First-principles data

* monoclinic GeC6P2H18Cl4 (P21/c): r²SCAN electronic permittivity by r2SCAN 2.96
* chalcopyrite ZnSnP2 (I-42d): r²SCAN electronic permittivity by r2SCAN 10.47; vs experiment: electronic permittivity = 8.08 (chalcopyrite, 300 K)